Calculated properties

With r2SCAN, we obtain for Ge₂O₃ (P2₁/c) an electron effective mass of 0.89 electron masses.

With r2SCAN+SOC, we obtain for ZnLiFrTeSe (C222₁) an electron effective mass of 0.19 electron masses.

Calculations on ordered In₀.₂₅Al₀.₇₅As₀.₂₅P₀.₂₅Sb₀.₅ (Cm) with LDA yield an electron effective mass of 0.20 electron masses.

Calculations on SrBeSbH (P3m1) with HSE06 yield an electron effective mass of 0.46 electron masses.

Calculations on Mg₂SCl₂ (P3̄m1) with vdW-DF3-opt2 yield an electron effective mass of 0.49 electron masses.

Calculations on BeNaN (Cmce) with r2SCAN yield an electron effective mass of 0.36 electron masses.

With r2SCAN+D3(BJ)-ATM, we obtain for VMg₂I₆ (P3̄1m) an electron effective mass of 1.66 electron masses.

Calculations on ordered SnPbS₀.₅TeSe₀.₅ (Pm) with r2SCAN+rVV10 yield an electron effective mass of 0.22 electron masses.

Calculations on ZnMg₂SeTe₂ (I4̄m2) with LAK yield an electron effective mass of 0.19 electron masses.

With HSE06, we obtain for GaIn₂Cu₃O₆ (C2/m) an electron effective mass of 0.45 electron masses.

With LDA, we obtain for Cd₆Se₂TeS₃ (P1) an electron effective mass of 0.06 electron masses.

Calculations on BaLi₄P₂ (R3̄m) with TASK yield an electron effective mass of 0.47 electron masses.

With SCAN, we obtain for RbCsS (R3̄m) an electron effective mass of 0.36 electron masses.

Calculations on GaIrTiMg (F4̄3m) with LDA yield an electron effective mass of 0.84 electron masses.

Calculations on ScGe2NbO8 (I-4m2) with PBEsol yield an electron effective mass of 1.58 electron masses.

With r2SCAN+rVV10, we obtain for Sn₂NiRuTa₂ (I4̄2d) an electron effective mass of 0.65 electron masses.

With r2SCAN+rVV10, we obtain for AlTlZnSe₂STe (P1) (remark: doubtful) an electron effective mass of 0.18 electron masses.

Calculations on SbInF₆ (R3̄) with PBEsol yield an electron effective mass of 0.58 electron masses.

With MS-PBEl, we obtain for RaAgSF (P4/nmm) an electron effective mass of 0.31 electron masses.

With TASK, we obtain for ordered Ba₀.₅Sr₀.₂₅Ca₀.₂₅S (P2/m) (remark: doubtful) an electron effective mass of 0.46 electron masses.

Calculations on Sn₂HfGeO₈ (Cmm2) with MGGAC yield an electron effective mass of 0.31 electron masses.

With mBEEF, we obtain for ZnBa₂F₆ (P3̄m1) an electron effective mass of 0.55 electron masses.

With HSE06, we obtain for ordered Cs₀.₅Li₀.₅H (R3m) an electron effective mass of 0.60 electron masses.

With MGGAC, we obtain for TaLaCa₂O₆ (C2/m) an electron effective mass of 0.83 electron masses.

With r2SCAN, we obtain for MgTa2O6 (Amm2) (remark: doubtful) an electron effective mass of 1.53 electron masses.

Calculations on CaLu2SnO6 (R3) with r2SCAN yield an electron effective mass of 0.43 electron masses.

With r2SCAN, we obtain for BaSrPBr (R3m) an electron effective mass of 0.64 electron masses.

Calculations on ZnCuAgSiSe₄ (I4̄) with HSE03+SOC yield an electron effective mass of 0.14 electron masses.

With AM05, we obtain for bismuth antimonate (I4₁/a) an electron effective mass of 0.76 electron masses.

With r2SCAN, we obtain for GaLi₂LuS₄ (I4̄) an electron effective mass of 0.67 electron masses.

Calculations on In₂Ga₄PBi₅ (P3m1) with HSE06 (remark: doubtful: the gap is so narrow that the bands may be inverted) yield an electron effective mass of 0.16 electron masses.

Calculations on ZnPb₂O₂I₂ (C2/m) with r2SCAN+rVV10 yield an electron effective mass of 0.42 electron masses.